DFT results

HSE06 gives hafnium-site lanthanum neighboring hafnium-site yttrium in monoclinic HfO2 (charge -1, spin 1/2, about C1 symmetry, nucleus: O with 1 Hf at 2.06 Å, 1 O at 2.13 Å, 1 Y at 2.17 Å and 1 La at 2.30 Å, with the most spin) (remark: this charge is never the stable one) a local p-channel spin population (PAW-sphere projection) of 0.473 electrons. HSE06 gives an As vacancy near the interface of Al2O3 on In0.5Ga0.5As(110) (5.0 Å into the In0.5Ga0.5As from interface 1, the upper (110) face of In0.5Ga0.5As against Al2O3, at a site bonded to 2 Ga + 2 In) (remark: one site in one model; this method missed its lab check) a 115In isotropic hyperfine interaction at the main spin-bearing atom, charge state -2 of 2451.0 MHz. r2SCAN ΔSCF on r2SCAN+rVV10 geometries predicts that an N atom (bonded to 3 C; one of 2 alike) of intact adsorbed 1,3-dimethylimidazol-2-ylidene on hydroxylated anatase TiO2(001) surface (4.7 terminal OH/nm²) (adsorbed at an areal density of 0.78/nm²) (remark: not checked against measurements; the real surface's full reconstruction is left out; at best metastable, as a reacted form is lower) has a N 1s XPS shift relative to N bonded to 3 C in IMe vapor of 0.61 eV, an initial-state part of the N 1s shift (relative to N bonded to 3 C in gaseous IMe) of 1.88 eV and a final-state (screening) part of the N 1s shift (relative to N bonded to 3 C in gaseous IMe) of -1.27 eV. r²SCAN predicts that indium on the gallium site at the undissociated basal-plane screw dislocation in hexagonal GaN (space group No. 186) (Burgers vector 1/3⟨11-20⟩, line along ⟨11-20⟩, core structure: shuffle set, in the middle of a six-membered ring, one defect per 12.7 Å of line) has a shortest interatomic distance from In in the bulk crystal (charge state 0) of 2.11 Å, a net charge on the indium atom from Löwdin population analysis, for the bulk defect with total charge 0 of 0.99 e and a relaxation volume in the bulk, charge state 0 of 7.5 Å^3. RPBE predicts that a single adatom of Nb at a step of type A (square microfacet) on Os(0001) (remark: the same calculation in r2SCAN+rVV10 missed its lab check on barriers) has an upper-terrace diffusion barrier (hopping) of 0.524 eV, a hop barrier for an adatom attached at the step's foot, moving along the step of 1.068 eV, an E_hop for descent over the step (from the upper edge) of 0.939 eV, a step-edge (Ehrlich–Schwoebel) barrier for interlayer hopping, descent saddle minus terrace saddle of 0.596 eV, an E_ex for descent of the step (from the upper edge) of 0.851 eV and a saddle-point energy for step descent by exchange relative to the terrace-diffusion saddle point of 0.507 eV. PBEsol gives Ga at the Cu(111)/TaN(0001) coincidence interface with N-terminated WC-type TaN (solute coverage 1 atom per 0.66 nm², 4:3 coincidence cell, 30° rotation, TaN strained -0.6% and -0.6%) (remark: not checked against measurements; an idealized interface, with no sites tried inside the TaN) an energy change on moving the solute from a substitutional site in bulk Cu to the most stable segregation site of -0.05 eV. HSE06 on r2SCAN geometries predicts that a Zn atom (neighbours O at 1.90, 1.96, 1.98 and 2.06 Å; nearest metal Zn at 3.00 Å; 2.45 Å from the defect) at an O vacancy with two H 3.8 and 4.0 Å away (charge +1; as unbonded H and H on metal; the missing O was bonded to 3 Ga; the metals nearest to the vacant site are Ga at 1.7 Å, Ga at 2.1 Å, Ga at 2.5 Å, Ga at 3.0 Å and Ga at 3.4 Å) in amorphous Ga-Zn oxide (Ga:Zn = 5:1) (remark: a learned potential made the glass; this form is never the stable one in HSE06) has a N_s↑ − N_s↓ in the atom's PAW sphere of -0.003 electrons, a l = 1 projected spin population in the atom's PAW augmentation sphere of -0.002 electrons and an on-site d spin population (PAW sphere) of 0.004 electrons. PBEsol on HSE06 geometries gives carbon-site beryllium in 4H-SiC (4H polytype, charge +3, spin 1/2, on the quasi-cubic site of C, about C1 symmetry, nucleus: Si with 4 C at 1.87 to 1.89 Å, 3.07 Å from the atom with the most spin) a net spin within the atom's Voronoi cell of 0.008 electrons.